First-principles data

Within HSE06 on r2SCAN geometries, an O atom (bonded to 2 In, 1 Ga and 1 Zn; 3.74 Å from the defect) at an O vacancy holding one H (charge -1; as H on metal; the missing O was bonded to 1 In, 1 Ga and 2 Zn; nearest metals Zn at 1.7 Å, Zn at 1.8 Å, Ga at 1.8 Å, In at 2.6 Å and Zn at 3.3 Å) in amorphous InGaZnO4 (cooled at 270 K/ps) (remark: such values missed their lab check; a learned potential made the glass; it may ionize in a larger cell; metals trap two of the electrons, and in HSE06 such forms are almost never as stable as charge +1) is found to have a ¹⁷O NMR quadrupolar coupling parameter C_Q of 2.96 MHz. Within HSE06 on r2SCAN geometries, an O atom (bonded to 1 In and 2 Ga; 2.75 Å from the defect) at an O vacancy holding one H (charge +1; as H on metal; the missing O was bonded to 3 Ga and 1 Zn; nearest metals Ga at 1.8 Å, Ga at 2.2 Å, Ga at 2.3 Å, Zn at 2.3 Å and Ga at 2.9 Å) in amorphous indium gallium zinc oxide with an atomic ratio of In:Ga:Zn = 1:3:2 (remark: such values missed their lab check; a learned potential made the glass) is found to have a ¹⁷O NMR quadrupolar coupling parameter C_Q of 5.70 MHz. An O atom (bonded to 2 In, 1 Ga and 1 Zn at 1.89 to 2.64 Å) in amorphous indium gallium zinc oxide with an atomic ratio of In:Ga:Zn = 1:2:1 (melt-quench model no. 4, without defects) was studied in HSE06 on r2SCAN geometries (remark: such values missed their lab check; a learned potential made the glass), where its ¹⁷O NMR quadrupolar coupling parameter C_Q equals 5.20 MHz. Within LAK on r2SCAN geometries, an O atom (bonded to 3 In; 2.93 Å from the defect) at interstitial H (charge -1; as H on metal; nearest metals In at 1.9 Å, Zn at 1.9 Å, Zn at 3.0 Å, In at 3.1 Å and In at 3.3 Å) in amorphous indium gallium zinc oxide with an atomic ratio of In:Ga:Zn = 5:1:6 (remark: such values missed their lab check; a learned potential made the glass; usually not the lowest form at this charge) is found to have a ¹⁷O NMR quadrupolar coupling parameter C_Q of 1.87 MHz.